Simulation summary

1. Na2S2O3 in P21/c: r²SCAN constant-volume specific heat (Cv, 298 K) 0.832 J/(g K)
2. Nd3GaO6 in Cmc21: r²SCAN constant-volume specific heat (Cv, 298 K) 0.338 J/(g K)